Task: estimate the HSE06-D3(BJ)//r2SCAN+rVV10 result for the reaction SiH2(NEt2)2 → SiH2(NEt2)* + NEt2* (dissociative adsorption) on bare α-quartz SiO2(0001), closed by siloxane bridges (1.44 nm² cell) (remark: r2SCAN+rVV10 missed its lab check on barriers; another bond may react more easily; may be largely strain; the saddle may be that of another motion).
Answer: reverse barrier height 0.02 eV

Task: estimate the HSE06 result for a Si dangling bond (backed by two O and one Si) near the interface of SiO2 on Si0.75Ge0.25(110) strained to Si (1.4 Å into the amorphous SiO2 from interface 1, total charge 0, reaction: Si-H + HCl → Si-Cl + H2) (remark: one path at one site in one model; the products have a lower arrangement; not checked against measurements).
Answer: activation energy of the reverse reaction 1.62 eV and reaction energy -0.29 eV

Q: What does HSE06-D3(BJ)//r2SCAN+rVV10 give for the reaction SiCl3* → SiCl2* + Cl* (further dissociation; following Si2Cl6 → SiCl3* + SiCl3*; the grafted Si is bonded to one N of the surface; SiCl3 = trichlorosilyl) on bare β-Si3N4(0001) (lateral cell area of 1.50 nm²) (remark: not checked against measurements; other bonds change too; the starting surface has a lower form)?
A: The reverse reaction barrier is 3.64 eV.

Task: estimate the r2SCAN+rVV10 result for a Si dangling bond (backed by three Si, a centre of the Pb family) near the interface of SiO2/Si(110) interface (0.9 Å into the Si from interface 1, total charge 0, reaction: Si• + NH3 → Si-NH2 + H) (remark: one path at one site in one model; the bonds that change differ from those named; the released atom ends up bonded, not free; the products have a lower arrangement; not checked against measurements).
Answer: activation energy of the reverse reaction 0.26 eV